DFT results

With DFT-r2SCAN, we obtain for Pt solute at the Σ5(310)[001] STGB in bcc Mo (one solute atom per 0.78 nm²) (remark: not checked against measurements) a ΔE_seg,FS from substitutional bulk Mo, minimum-energy site on either fracture surface, negative if bound of -1.76 eV.